Calculated properties

Ga₃AlP₄ (P4̄3m), point defect Mgᵢ, ordered alloy / DD-RSH-CAM / distance between Mg and its nearest neighbor P in the +2 charge state 2.42 angstrom / distance between Mg and its nearest neighbor P in the 0 charge state 2.36 angstrom